DFT results

Within r²SCAN, SrBeGe2S6 [I4/mcm] is found to have a formation energy from the elements of -0.69 eV per atom.